Computed values

[rev-vdW-DF2] SiHI2 adsorbed on Si-terminated C54-TiSi2(111) precovered with 1.7 C6H6 per nm², 1.82 nm² cell: shortest interfacial Si–Ti bond, adsorbate Si to surface Ti = 2.57 Å, nearest-neighbour distance from adsorbate Si to surface Si = 2.77 Å, longest I-Si bond length in the adsorbate = 2.64 Å, r(Si–H) within the adsorbate = 1.51 Å